Simulation summary

DFT (PBEsol) predicts that Li2Ag2SeS in Pm (remark: doubtful) has an ε_s of 12.4.
r2SCAN+D4 predicts that monoclinic Cl₂Cs₂H₄K₃Na in C2, monoclinic has an ε_s of 5.5.
DFT (PBEsol) predicts that rhombohedral barium bismuth niobium oxide (Ba₂BiNbO₆) in R3̄, rhombohedral ((0001) in-plane biaxial strain of +1%) has an ε_s of 280.5.
DFT (PBEsol) predicts that cubic lithium tantalum ruthenium silicide (LiTaRuSi) in F4̄3m, cubic has an ε_s of 36.1.